| Crystal | Symmetry | Case | Method | Remark | Result |
|---|---|---|---|---|---|
| gaseous Se(iPr)2⁻ | - | doublet, in loosely held pieces, anion of: diisopropylselenium | ωB97X-D3(BJ) | the ion is at best metastable | zero-point energy 4.981 eV |
| gaseous Co(dmae)2 | - | dmae: 2-dimethylaminoethoxo | ωB97M-V//PBE0-D3(BJ) | - | ground-state spin multiplicity 2 |
| neutral Mg atom interacting with a neutral Re atom in vacuum | - | lowest electronic state found, spin-unrestricted | scalar-relativistic r²SCAN | - | net number of unpaired spins (0.6 Å apart) 3; net number of unpaired spins (0.7 Å apart) 3; net number of unpaired spins (0.8 Å apart) 3; net number of unpaired spins (0.9 Å apart) 3; net number of unpaired spins (1 Å apart) 1; net number of unpaired spins (1.1 Å apart) 1 |
| alpha-quartz SiO2 | - | defect pair of As substituting for Si and P substituting for Si (As_{Si}–P_{Si}), charge +1, spin 1/2, about C1 symmetry, nucleus: O with 1 Si at 1.64 Å and 1 As at 1.72 Å, 1.72 Å from the atom with the most spin | DD-PBE0 on HSE06 geometries | this charge is never the stable one | isotropic ¹⁷O hyperfine coupling a -63.5 MHz; axial ¹⁷O hyperfine coupling b (A∥ = a + 2b) -7.17 MHz; quadrupole coupling eQVzz/h of ¹⁷O -8.50 MHz; net spin on the atom (in its Voronoi cell) 0.039 electrons |
| solid Rh(C8H8)(C5H5) (C8H8 has SMILES C1=CC=CC=CC=C1) | - | molecular crystal, space group P21/c, 4 formula units per primitive cell, hypothetical packing copied from the Co analogue | rev-vdW-DF2 | this method missed its lab check on differences between like compounds; this functional's sublimation energies depend on the pseudopotentials | static sublimation energy (no vibrations) 98.4 kJ/mol; sublimation enthalpy at 298 K (estimated as the static energy minus 2RT) 93.4 kJ/mol; energy to separate the crystal into unrelaxed molecules 99.2 kJ/mol; energy change of a free molecule on relaxing from its shape in the crystal -0.8 kJ/mol |
| YF3(010) facet | - | reaction Y* + 3 F* + Sn(acac)2(g) → Y vacancy + YF2(acac)(g) + SnF(acac)(g) at a top Y atom (originally bonded to 8 F), 1.66 nm² cell | r²SCAN+rVV10 | this method missed its lab check on which materials etch | overall reaction energy per atom removed 5.52 eV |
| one Zn atom on free-standing graphene with a six-atom hole (one ring) whose 6 rim atoms are replaced by O | - | - | RPBE on r²SCAN+rVV10 geometries | not checked against measurements | barrier to pass through the sheet from where it lands 0.84 eV |
| the reaction Al(hfac)(CH3)2* → Al(hfac)(CH3)* + CH3* on Rh(111) | - | hfac: hexafluoroacetylacetonate | harmonic transition-state theory on RPBE//rev-vdW-DF2 | the barrier may be far too high, as the path may not begin at the reactant's lowest pose; the path may not begin at the reactant's pose | log10 of the backward rate constant in s⁻¹ (300 °C, per site at unit coverages) 5.4; log10 of the reaction probability per collision from the gas (300 °C) -13.4 |
| CH3C(CH2)N* dissociation into CH3CCH2* and N* on the N-terminated ε-TaN(10-11) surface | - | - | r²SCAN+rVV10//rev-vdW-DF2 | the same calculation in rev-vdW-DF2 missed its lab check | activation barrier from the adsorbed reactant 1.79 eV |
| 2H-phase WS2 (P63/mmc) with 4.17% V-for-W substitution (dopant concentration 7.7×10²⁰ cm⁻³) | - | bulk layered crystal, periodic array of neutral dopants, at the undoped r2SCAN+rVV10 lattice, no spin-orbit coupling | HSE06 on r²SCAN+rVV10 geometries | not checked against measurements | shift of the valence band edge on doping (aligned at the host's cores) 0.136 eV; spectral weight kept by the valence band edge 97 %; share of the valence band edge on V 7.1 %; shift of the conduction band edge on doping (aligned at the host's cores) 0.044 eV; spectral weight kept by the conduction band edge 99 %; share of the conduction band edge on V 2.1 % |
| rutile SnO2(110) fluorinated to a coverage of 9.3 F atoms/nm² | - | reaction SnCl2* + F* + HCl(g) → SnCl3* + HF(g) at a top Sn atom (originally bonded to 5 O and 1 F), 1.29 nm² cell | rev-vdW-DF2//r²SCAN+rVV10 | not checked against measurements; a state may be metastable; sensitive to the slab's thickness | reaction energy of the ligand's uptake -0.19 eV |
| CoAl | Pm-3m, #221 | free-standing [111] NW (diameter 0.42 nm), 6 atoms per repeat, as Al3Co3 | PBEsol | not checked against measurements | excess energy over the bulk crystal (0 K) 1.834 eV/atom; excess energy per nominal surface area (0 K) 2.74 J/m² |
| CoCl* → Co* + Cl* on CoSi(100) (Co/Si termination) | - | - | RPBE//rev-vdW-DF2 | this method puts whole depositions too far uphill | reaction energy (each species adsorbed separately) 0.73 eV |
| InGaZnO4 (amorphous) | - | O atom (neighbours Zn at 2.05 Å (which has 4 O), In at 2.14 Å (5 O), In at 2.17 Å (6 O), In at 2.43 Å (5 O); 2.58 Å from the defect) at an O vacancy (charge +1; the missing O was bonded to 1 In, 1 Ga and 1 Zn; nearest metals In at 1.9 Å, Zn at 2.1 Å, Ga at 2.3 Å, In at 3.0 Å and In at 3.4 Å) | r²SCAN | a learned potential made the glass; it may ionize in a larger cell; this form is never the stable one in HSE06 | net s spin on the atom (in its PAW sphere) 0.006 electrons; net p spin on the atom (in its PAW sphere) 0.047 electrons |
| the reaction MoH(Cp)* → MoH* + (Cp)* on Mo(110) | - | - | harmonic transition-state theory on RPBE//rev-vdW-DF2 | - | log10 of the forward rate constant in s⁻¹ (200 °C) 9.1; log10 of the forward rate constant in s⁻¹ (300 °C) 9.8; log10 of the forward rate constant in s⁻¹ (400 °C) 10.3; log10 of the backward rate constant in s⁻¹ (300 °C, per site at unit coverages) 10.9 |
| AlCpI adsorbed on Al-terminated Al3Ta(110) | - | - | rev-vdW-DF2 | this method missed its lab check | formation energy (against Al(s), CH4(g), HI(g) and H2(g)) 3.33 eV |
| gas-phase reaction MgCp(iBu) → MgCp + iBu | - | - | PBE0-D3(BJ) | - | Mg-C distance to the leaving ligand in the reactant 2.098 Å; total Wiberg-Mayer bond order to the leaving ligand 0.59; relaxed force constant of the bond that breaks 151 N/m; Bader charge on the leaving ligand in the reactant -0.75 e; electronic dissociation energy to unrelaxed fragments 286 kJ/mol |
| reaction Ti(CH3CH(CH3)O)* + H* → Ti* + CH3CH(CH3)OH* on Al-terminated Al3Ti(110) | - | - | r²SCAN+rVV10//rev-vdW-DF2 | this method puts whole depositions too far uphill | reaction energy (each species adsorbed separately) 1.58 eV |
| H-passivated 4H-SiC(0001) | - | reaction SiH2Cl2(g) + H* → SiH2Cl* + HCl(g) (exchange with a surface group; the two bonds swap partners) at a surface Si atom, 0.98 nm² cell | transition-state theory on RPBE//r²SCAN+rVV10 | not checked against measurements | log10 of the rate of crossing the barrier in s⁻¹ (from the gas at 1 Torr, per free site, 1100 °C) -10.7; log10 of the rate of crossing the barrier in s⁻¹ (from the gas at 1 Torr, per free site, 1350 °C) -8.6; log10 of the rate of crossing the barrier in s⁻¹ (from the gas at 1 Torr, per free site, 1600 °C) -7.1 |
| Si substituting for Ni at the coincidence interface of NiAl(110) with Si-terminated 3C-SiC(111) | - | most stable site, one solute atom per 1.16 nm², matched at 10:14 surface cells, rotated by 10.9°, SiC strained by 1.4% and -0.6% | r²SCAN | an idealized interface, with no sites tried inside the SiC | shortest Si-Si distance from the solute 2.38 Å; shortest Si-Al distance from the solute 2.57 Å; shortest Si-Ni distance from the solute 2.70 Å; shortest Si-C distance from the solute 3.26 Å; Bader charge of the Si solute -1.43 e; Hirshfeld magnetic moment of the Si solute 0.00 μB |
| clean TiN(100) surface | - | reaction Ru(dmbd)(CO)3 → Ru(dmbd)(CO)2* + CO* (Ru(dmbd)(CO)3 = tricarbonyl(2,3-dimethylbutadiene)ruthenium) at a full inhibitor layer of acetic acid (bound by AcOH → C2H3O2* + ½ H2; 5.6 per nm²), 1.78 nm² cell, gas at 10 Pa | transition-state theory on rev-vdW-DF2//r²SCAN+rVV10 | not checked against measurements; from a constrained structure, not a true saddle; with estimated vibrations | log10 of the reaction probability per collision (250 °C) -38.3 |
| shorted metal-ferroelectric-metal structure of Pca2_1 Hf0.5Zr0.5O2(001) with Mo(110) as top and bottom electrodes | - | 8 cation planes thick, ordered alloy, bcc Mo strained to fit the film, abrupt single-domain model, polarization counted from cubic fluorite, with 1/2 O removed and 1/2 N added for each outermost cation at its top interface, polarized toward the top interface, at the interface that the polarization points toward | r²SCAN+rVV10 | not checked against measurements | greatest height of the film's O beyond its outermost cations 0.72 Å |
| gaseous NHBr | - | name: bromohydridonitrogen | ωB97M-V//ωB97X-D3(BJ) | not checked against measurements; a ground state's spin is unsure | adiabatic ionization energy 10.16 eV |
| clean (10-10) face of AlN | - | reaction Mg (adatom) + Al (top layer) → Mg (top layer) + Al (adatom) (an adatom's exchange into the top layer), 1.23 nm² cell | rev-vdW-DF2//r²SCAN+rVV10 | not checked against measurements | reaction energy 0.25 eV |